Calculated properties

At the r²SCAN level, an Y2ZnGa3(11-20) slab in P3m1, no. 156 (film thickness 8.7 Å) shows a vacuum work function of 4.11 eV.